First-principles data

r2SCAN+U predicts that Mg₂VO₄ [#141] has a highest phonon frequency ω_max of 827 cm-1, a highest LO phonon frequency at Γ of 823 cm-1, a phonon band center of 401 cm-1, a Debye temperature from the mean lattice vibrational frequency of 769 K, a maximum phonon gap of 17 cm-1 and a ZPVE of 74.6 meV per atom.

DFT-r2SCAN predicts that 15R-silicon carbide [#160] has a static k value of 9.9. In the lab, it shows a static permittivity of 9.7 (15R, in the basal plane).

DFT-r2SCAN predicts that AgP2O6 [Cmcm] has a cell volume per atom of 12.6 Å³/atom.

DFT-r2SCAN gives BaCu₂P₂S₆ [#2] a static k value of 11.3.